Simulation summary

We ran r²SCAN+rVV10 on YAgTe2 (10-12) in P3m1, no. 156 (outermost layer AgTe, subsurface Y, from the bulk band edges) and found that its electron affinity is 3.9 eV. When a nitrogen interstitial in SrSiN2 in P21/c, no. 14 is calculated with r²SCAN with HSE06 band edges, the unpaired electron number in the q = +1 state is 0.00, the unpaired electron number in the q = 0 state is 1, the unpaired electron number in the q = -1 state is 0.00 and the unpaired electron number in the q = -3 state is 0.00.